Simulation summary

formula, space group, system, theory, remark, result
ordered Sr1.5Ca0.5Zn, #123, -, r²SCAN+SOC, -, cell volume per atom 35.7 Å³ per atom
ScCo2ZnGe2, P-3m1, "(11-20) surface, 4.0 Å film", DFT-r2SCAN, -, average nearest-neighbor distance 2.419 Å; distance between the top and bottom atomic planes of the slab 2.565 Å; closest atom–atom distance 2.327 Å
W2RuNi, -, "(100) film, about 8 Å thick ({110} on the underlying tetragonal axes), with Co for the outermost Ni", DFT-HSE06, -, theoretical E_gap 0.00 eV
Ga6Al2As7Sb, #25, "point defect Va_Al^×, calculated in a cell of 32 atoms", DD-PBE0, doubtful, theoretical largest spacing between adjacent energy levels near the Fermi level 0.670 eV; net spin magnetisation per cell 0.246 Bohr magnetons; highest spin magnetic moment among all atomic sites 0.028 Bohr magnetons
MgLa2Cu2, #127, -, optPBE-vdW, -, density of electronic states g(E) within roughly 0.2 eV on either side of the Fermi level 0.941 states/eV per atom
HfSe3, #11, "point defect Rh_Se (site 1 of 3), 1 out of 24", SG4, doubtful: it includes the strain energy of another functional's geometry, energy of substitution 1.47 eV
LaPtPdAl2, P4/nmm, "(100) surface, 8.7 Å film", DFT-r2SCAN, -, average nearest-neighbor distance 2.604 Å; distance between the top and bottom atomic planes of the slab 6.952 Å; closest atom–atom distance 2.470 Å
Ba2VS4, #11, "point defect Cr_V, 1 out of 4", optB88-vdW, doubtful: it includes the strain energy of another functional's geometry, energy of substitution 0.89 eV
MgLaCu, #189, -, DFT-PBEsol, -, density of electronic states g(E) within roughly 0.4 eV on either side of the Fermi level 0.908 states/eV per atom
Ti10Ge3Si3, Amm2, -, MS-B86bl, -, density of electronic states g(E) within roughly 0.4 eV on either side of the Fermi level 0.661 states/eV per atom
ZrTiSnS6, -, "point defect Zr_Sn^× in a sheet, 36-atom cell, chemical potentials of the pure elements", DFT-r2SCAN, doubtful, defect formation enthalpy ΔHf -4.33 eV
ScTi3In3, P63/m, "(0001) surface, 11.7 Å film", DFT-r2SCAN, -, average nearest-neighbor distance 2.846 Å; distance between the top and bottom atomic planes of the slab 9.759 Å; closest atom–atom distance 2.769 Å